Calculated properties

At the r2SCAN level, bcc Mo Σ23 asymmetric GB (40.5°, (5 -14 3)/(-5 -13 6)) with an interstitial O atom (MLIP stability rank 73/86 (rank 1 most stable), solute coverage 0.66 atoms/nm²) (remark: not checked against measurements; it moved off that site as it relaxed) shows a segregation energy from its most stable site in bulk Mo (negative if bound) of -1.13 eV. At the r2SCAN+rVV10 level, the reaction SiMe2(NMe2)2 → SiMe2(NMe2)* + NMe2* (dissociative adsorption) on clean (-111) facet of monoclinic HfO2 (surface supercell of 1.31 nm²) shows a zero-point correction to the adsorption energy before reaction of -0.01 eV and a zero-point correction to the reaction energy (from the separated reactants to the product) of -0.01 eV. At the HSE06 on r2SCAN geometries level, an O atom (bonded to 2 In and 1 Zn at 1.88 to 2.05 Å) in amorphous InGaZnO4 generated with a cooling rate of 3 K/ps (sample 4, generated by quenching, no defect introduced) (remark: such values missed their lab check; a learned potential made the glass) shows a quadrupole coupling C_Q of ¹⁷O of 5.37 MHz. At the rev-vdW-DF2 level, the reaction Ti(CH3)2Cp2(g) + 2 SiH2I2(g) → TiSi2(s) + 12/5 CpH(g) + 4/5 H2(g) + 4 HI(g) (remark: this method missed its lab check, putting depositions too far uphill) shows an electronic reaction energy of 3.54 eV, a reaction free energy with each gas at 1 bar (200 °C) of 0.57 eV, a reaction free energy with each gas at 1 bar (300 °C) of 0.04 eV and a reaction free energy with each gas at 1 bar (400 °C) of -0.49 eV. At the HSE06 at r2SCAN's lattice level, a defect pair of a calcium atom occupying an aluminum lattice site and the hydrogen interstitial in α-aluminum oxide [R-3c] (charge +1, C1 symmetry, local vibrational mode: the 2nd highest of 3, a bend or wag of H across its bond to O) shows a harmonic wavenumber of 1383 cm-1. According to HSE06, monoclinic (P21/c) ZrO2 with Ge on 18.8% of the cation sites (stress-free, one quasi-random Zr26Ge6O64 cell) (remark: not checked against measurements; the monoclinic phase is strongly distorted) has a shortest edge of the pseudocubic cell of 5.069 Å, a middle edge of the pseudocubic cell of 5.086 Å and a longest edge of the pseudocubic cell of 5.383 Å. According to rev-vdW-DF2, the reaction NbH2Cp2* → NbHCp2* + H* on Si-terminated NbSi2(10-12) (remark: this method missed its lab check) has an activation barrier from the adsorbed reactant of 0.47 eV. At the PBE0-D3(BJ)//ωB97X-D3(BJ) level, the gas-phase dissociative electron attachment e⁻ + PhPO3H2 → C6H6O3P⁻ (SMILES [O]P(=O)(O)c1ccccc1) + H (parent molecule: phenylphosphonic acid) (remark: not checked against measurements) shows a thermochemical threshold energy at 0 K of 0.61 eV. At the transition-state theory on optB88-vdW//r2SCAN+rVV10 level, the reaction [C2H3O2]* + AlMe3 → Me* + [C2H3O2]AlMe2* (AlMe3 = trimethylaluminium) at a full inhibitor layer of acetic acid (bound by AcOH → C2H3O2* + ½ H2; 7.6 per nm²), less one molecule per cell, on bare (0001) face of ruthenium (surface cell area 1.57 nm², p = 10 Pa) (remark: not checked against measurements; a higher saddle may lie on the way; an unconfirmed saddle; with estimated vibrations) shows a log10 of the net rate per site in s⁻¹, ignoring competing reactions (150 °C) of -2.3, a log10 of the net rate per site in s⁻¹, ignoring competing reactions (250 °C) of -2.1 and a log10 of the net rate per site in s⁻¹, ignoring competing reactions (350 °C) of -2.0. At the B3LYP-D4/C-PCM level, the first transition state in the aqueous oxidation of the Si-Ge bond of SiF3-GeH3 (a cluster model of SiGe) by H2O2 (3 further explicit waters, etchant at 1 mol/L, multistep oxidation; at this point: Si-O forms and H transfer) shows a Si-Ge distance (bond to the leaving group) of 2.385 Å, a magnitude of the imaginary frequency of 376 cm-1, a Si-O distance (forming bond) of 1.956 Å and an angle between the forming bond and the bond to the leaving group of 90 degrees. At the r2SCAN level, a Zn atom (bonded to 4 O; 2.49 Å from the defect) at interstitial H (charge +1; as a hydroxyl; nearest metals Zn at 2.5 Å, Zn at 2.5 Å, In at 2.8 Å, In at 2.9 Å and In at 3.1 Å) in amorphous In-Zn mixed oxide with a molar In-to-Zn ratio of 1:1 (remark: not checked against measurements; a learned potential made the glass; without the cell's charged background, about 0.2 eV higher per unit of positive charge; with the core hole its sign may differ) shows an initial-state Zn 1s binding-energy shift (relative to its element's mean in the defect-free film) of 0.03 eV and an initial-state Zn 1s binding-energy shift (relative to the same atom without the defect) of 0.14 eV. According to optB88-vdW//rev-vdW-DF2, CH3CH(CH3)N adsorbed on Al/Ni-terminated NiAl(110) (remark: the same calculation in rev-vdW-DF2 missed its lab check) has a formation energy (against CH4(g), NH3(g) and H2(g)) of 1.32 eV. At the ωB97X-D3(BJ) level, gaseous MnBr(CO)3 (name: bromotricarbonylmanganese) shows a Mn-Br distance of 2.259 Å, a Mn-C distance (center to ligand) of 1.813 Å, a smallest Br-Mn-C angle of 123 degrees, a largest Br-Mn-C angle of 126 degrees and a C-Mn-C angle of 91 degrees. At the PBEsol + Landauer transport level, the Σ75 (7-51)[11-2] symmetric tilt grain boundary in fcc Al (remark: the same calculation in r2SCAN missed its lab check) shows a specific resistance of 0.318 fΩ m², a mean electron reflection probability of 31.8 % and a Landauer conductance per area of 1.000 ×10¹⁵ S/m². At the PBEsol level, ML CuInP2S6 (CuInP2S6 prototype) (Pup state at a biaxial strain of +1%, relaxed from a polar geometry) (remark: not checked against measurements) shows a lattice constant of 6.109 Å, a thickness between its outer atomic planes of 3.34 Å, an out-of-plane 2D polarization (positive upward) of 3.760 pC/m, an electrostatic potential step (vacuum above minus below) of 0.425 V and a mean in-plane 2D stress (positive if tensile) of 0.85 N/m. According to ωB97M-V/SMD//B3LYP-D4, the aqueous Si-Si bond oxidation reaction Si(SiH3)(OH)F-SiH3 + H2O2 (cluster model of silicon) (3 extra explicit H2O, [etchant] = 1 M, multistep oxidation pathway) (remark: this method missed its lab check) has a Gibbs energy of the reactant complex relative to the separated reactants (25 °C) of 22.1 kJ/mol, a Gibbs energy of the intermediate relative to the separated reactants (adduct, 25 °C) of 53.2 kJ/mol, a Gibbs energy of the second transition state relative to the separated reactants (Si-O forms, Si-Si breaks, O-O breaks and H transfer, 25 °C) of 91.4 kJ/mol and a Gibbs energy of the product complex relative to the separated reactants (25 °C) of -530.4 kJ/mol. At the rev-vdW-DF2 level, a single P impurity on a subsurface Co site 4.0 Å deep in ferromagnetic Co(0001) shows a height of P above the clean surface's top atoms of -4.00 Å, a displacement of P from the lattice site of 0.03 Å, a distance from P to the nearest Co of 2.42 Å, a Bader charge of P of -0.46 e, a change in the slab's magnetic moment of -2.8 μB and a largest displacement of a host atom of 0.02 Å. According to r2SCAN on HSE06 geometries, O on N's site next to a vacancy of Al in wurtzite AlN [P63mc] (charge -1, spin 1/2, about C1 symmetry) has a net spin on all the Al atoms of 0.00 electrons, a net spin on all the N atoms of 1.00 electrons and a net spin on all the O atoms of 0.00 electrons. According to ωB97M-V//ωB97X-D3(BJ), the gas-phase reaction Al(CH3)3 + cyclo[OSiH2OSiH2] → Al(OSiH2OSiH2CH3)(CH3)2 (second reactant: a molecular model of a siloxane ring of two Si; surface modeled: silica) (remark: not checked against measurements) has an activation enthalpy at 298 K (from separated reactants, singlet path) of -57.0 kJ/mol. According to r2SCAN+rVV10, cubic zinc-blende GaN with 12.5% of the cations substituted by B (zero stress, one Ga42B6N48 special quasirandom structure (SQS)) has a mean Bader charge of Ga of 1.65 e, a mean Bader charge of B of 2.20 e and a mean Bader charge of N of -1.72 e. At the PBEsol level, phosphorus atoms randomly occupying silicon lattice sites in cobalt disilicide (CoSi2) [Fm-3m] (defect-to-lattice-site ratio 2.9:100, corresponding to 4% of the silicon positions) shows a typical distance from P to the nearest P of 4.15 Å, a typical distance from P to the nearest Co of 2.23 Å, a typical distance from P to the nearest Si of 2.66 Å, a typical distance from Co to the nearest Co of 3.73 Å, a typical distance from Co to the nearest Si of 2.29 Å and a typical distance from Si to the nearest Si of 2.63 Å. At the LAK level, Ni3ZnB2 [C2/m] (r2SCAN-optimized geometry with lattice parameters b < c < a) shows a mean Fermi velocity of 4.35 ×10⁵ m/s. At the rev-vdW-DF2//r2SCAN+rVV10 level, the etch step (*Si)SiF3 + HF(g) → *SiH + SiF4(g) (HF breaking the last Si-Si back bond; once the site has reacted with 2 HF) on H-terminated Si(100)-(2×1), one H per dimer atom (cell area 1.18 nm²) (remark: r2SCAN+rVV10 missed its lab check on barriers) shows an activation barrier (from the adsorbed state) of 1.45 eV, a transition-state energy (relative to the separated reactants) of 1.24 eV, a reverse barrier (from the adsorbed products) of 2.85 eV and an overall barrier (largest rise from any state to a later one, desorption included) of 1.45 eV. At the r2SCAN level, W at the coincidence interface of Mo(110) with N-terminated wurtzite AlN(000-1) (most stable site, one solute atom per 0.84 nm², matched at 6:5 surface cells, rotated by 19.5°, AlN strained by 1.4% and -0.6%) (remark: an idealized interface, with no sites tried inside the AlN) shows a shortest W-Mo distance from the solute of 2.64 Å, a Bader charge of the W solute of -0.12 e, a Hirshfeld magnetic moment of the W solute of 0.00 μB and a Voronoi volume of the W solute of 15.5 Å³.